| Compound | System | Method | Work function [eV] |
|---|---|---|---|
| TiPt5 | (100) slab, about 10 Å thick | GGA-PBEsol | 5.23 |